{"formula": "reaction Cu(dmap)2* → Cu(dmap)* + dmap* on Al-terminated θ-CuAl2(001) precovered with 2.7 CH3CH(CH2)CH3 per nm²", "case": "1.83 nm² cell, dmap: 1-dimethylamino-2-propoxide", "xc": "harmonic transition-state theory on optB88-vdW//rev-vdW-DF2", "remark": "the same calculation in rev-vdW-DF2 missed its lab check on clean surfaces' barriers; the surface itself rearranges; the layer rearranges into a higher form than its reference, and a lower one may exist; the search may have missed a lower arrangement of the layer; any barrier to entering the layer is left out; may be too fast, as any rise to the separated fragments isn't counted", "log10 γ (reaction probability per gas-phase collision with the surface, no blocking by the layer, 300 °C)": 0.0}
{"formula": "the reaction H2O* → OH* + H* on Ir(111) precovered with 2.9 PF3 per nm²", "case": "1.03 nm² cell", "xc": "harmonic transition-state theory on r2SCAN+rVV10//rev-vdW-DF2", "remark": "the same calculation in rev-vdW-DF2 missed its lab check on clean surfaces' barriers; any barrier to entering the layer is left out", "log10 γ (reaction probability per gas-phase collision with the surface, no blocking by the layer, 300 °C)": -3.7}
{"formula": "(CH3)3CNH2* → CH3C(CH2)(CH3)NH2* + H* on Rh(111) precovered with 9.9 F/nm²", "case": "1.01 nm² surface supercell", "xc": "harmonic transition-state theory on rev-vdW-DF2", "remark": "this method missed its lab check on clean surfaces' barriers; any barrier to entering the layer is left out; may be too fast, as any rise to the separated fragments isn't counted", "log10 γ (reaction probability per gas-phase collision with the surface, no blocking by the layer, 300 °C)": 0.0}
{"formula": "surface step AlH(CH3)2(ads) → AlH(CH3)(ads) + CH3(ads) on Al/Ni-terminated NiAl(110) with a preadsorbed Cp coverage of 3.7 nm⁻²", "case": "1.64 nm² surface supercell", "xc": "harmonic transition-state theory on RPBE//rev-vdW-DF2", "remark": "the barrier may be far too high, as the path may not begin at the reactant's lowest pose; any barrier to entering the layer is left out", "log10 γ (reaction probability per gas-phase collision with the surface, no blocking by the layer, 300 °C)": -14.4}